{"compound": "tetragonal GaInTiZr", "space_group": "#99", "method": "optB88-vdW", "electronic DOS in a window of about ±0.2 eV centered on the Fermi energy [states/eV per atom]": 0.744, "mean Fermi velocity ⟨vF⟩ [10⁵ m/s]": 3.485}
{"compound": "WAlO4", "space_group": "Cmmm", "system": "-3% uniaxial strain along [001]", "method": "DFT (PBEsol)", "electronic DOS in a window of about ±0.2 eV centered on the Fermi energy [states/eV per atom]": 0.203, "E_strained − E_unstrained [meV/atom]": 11.49, "σ (uniaxial, tension positive) [GPa]": -12.81}